Computed values

ordered Cd₀.₅Zn₀.₅S₀.₅Se₀.₅ [P3m1], +3% isotropic strain within the (11-20) plane by Stillinger-Weber (force field) -> E(ε) − E(0) 16.27 meV/atom, mean in-plane normal stress in the tension-positive convention 3.527 GPa
rock-salt hafnium(IV) carbide [Fm-3m], -1.5% isotropic strain within the (110) plane by r²SCAN -> density of states within about 0.2 eV of the Fermi energy 0.122 states/eV per atom, E(ε) − E(0) 10.68 meV/atom, mean in-plane normal stress in the tension-positive convention -9.113 GPa
rock-salt HfN [Fm-3m] by PW91 -> B0 271 GPa [experiment: bulk modulus = 260 GPa]
ordered Ga₀.₅Al₀.₅N [R3m], R3m ordered phase, 50% dissimilar pairs by SevenNet-0+D3(BJ) (machine-learned potential) -> ΔE relative to the Pm configuration 1.475 meV/atom
ZrMoSi4 [Cmme] by r²SCAN -> average volume per atom 15.0 Å³ per atom
AgInP₂C₂ [P-3m1], at 3 GPa by GGA-PBEsol -> unit-cell parameter a 2.894 Å, cell length c 11.31 Å, ρ_calc 6.246 g cm⁻³, average nearest-neighbor distance ⟨dNN⟩ 2.171 Å, mean P-site bond distance (CN = 3) 1.810 Å
InGaNSb [Pmc2₁], uniaxial strain ε = +1% along [001] by r²SCAN -> unit-cell parameter a 3.972 Å, lattice parameter b 6.867 Å, cell length c 6.248 Å, ρ_calc 6.242 g cm⁻³, average nearest-neighbor distance ⟨dNN⟩ 2.210 Å, minimum first-shell coordination distance d_min of Sb 2.626 Å
ordered AlP₀.₂₅As₀.₇₅ [P-43m], uniaxial strain ε = -2% along [001] by GW (G₀W₀@PBE) -> calculated Eg 1.74 eV